{"compound": "β-Si3N4(0001) terminated with 6.0 OH and 6.0 NH groups per nm²", "system": "reaction O-H* + WF6 → O-WF5* + HF (first ligand exchange), periodic cell with a 1.50 nm² cross section", "method": "r2SCAN+rVV10", "TS bond length of the new H-F bond [Å]": 1.10, "TS bond length of the new W-O bond [Å]": 2.01, "saddle-point distance R(O···H) of the bond broken in the reaction [Å]": 1.28, "saddle-point distance R(W···F) of the bond broken in the reaction [Å]": 2.29, "lower limit for the imaginary reaction-coordinate frequency of the activated complex [cm⁻¹]": 429}